First-principles data

mBEEF run on CaRu2C2 (I4/mmm) finished: DOS within ~0.4 eV of E_F = 0.375 states/eV per atom
AM05 run on Hf2AlN MAX phase (P63/mmc) finished: DOS within ~0.4 eV of E_F = 0.341 states/eV per atom
HSE06 run on Zr6CN (P-31c), P substituting for N, 1 in 4 finished: DOS within ~0.4 eV of E_F = 0.615 states/eV per atom
BEEF-vdW run on Sn2AgAu7Sb2 (C2/m), Ge_Sn center, substitution level 1/8 finished: DOS within ~0.4 eV of E_F = 0.373 states/eV per atom
r2SCAN run on Zn4Pt2La3 (C2/m), Ni_Pt center, substitution level 1/6 finished: DOS within ~0.4 eV of E_F = 0.710 states/eV per atom
PBEsol run on AgAu3Pd3 (P6_3/m), neutral Au_Pd center, 28 atoms/cell (remark: doubtful: the average over energy may be far from the value at the Fermi level itself, and can even change the other way) finished: DOS within ~0.4 eV of E_F = 0.623 states/eV per atom
PBEsol run on Ti6Bi2N (P-3m1), neutral O interstitial, 27-atom cell finished: DOS within ~0.4 eV of E_F = 1.020 states/eV per atom
optB88-vdW run on ReW3Se4Te4 (Imm2) finished: DOS within ~0.4 eV of E_F = 0.223 states/eV per atom
HISS run on Co4Fe3 (R-3m), Ni_Co center (site 2 of 2), substitution level 1/16 finished: DOS within ~0.4 eV of E_F = 0.168 states/eV per atom, spin polarization near E_F = 7.99 %, M_tot per cell = 65.44 Bohr magnetons, maximum local spin moment = 3.369 Bohr magnetons
HSE06 run on Sn2Ga3Co5 (P2_1/m), neutral Sn_i center, 40 atoms/cell finished: DOS within ~0.4 eV of E_F = 0.456 states/eV per atom
r2SCAN+rVV10+SOC run on Hf2YN3 (Immm), neutral Hf_Y center, 30 atoms/cell finished: DOS within ~0.4 eV of E_F = 0.265 states/eV per atom
HSE06 run on Al2GaZnMg (I4mm), In_Mg center, substitution level 1/5 finished: DOS within ~0.4 eV of E_F = 0.193 states/eV per atom
PBEsol run on Rh3GeBi2 (Cm), Pb_Bi center, substitution level 1/12 finished: DOS within ~0.4 eV of E_F = 0.531 states/eV per atom
PBEsol run on Al3Pt12W (P4/mmm), Hg_Al center (site 1 of 2), substitution level 1/6 finished: DOS within ~0.4 eV of E_F = 0.561 states/eV per atom
r2SCAN+SOC run on Al2Mo3C (P4_132), W_Mo center, substitution level 1/12 finished: DOS within ~0.4 eV of E_F = 0.619 states/eV per atom
WC run on Ti3MoSi4 (Cmc21) finished: DOS within ~0.4 eV of E_F = 0.596 states/eV per atom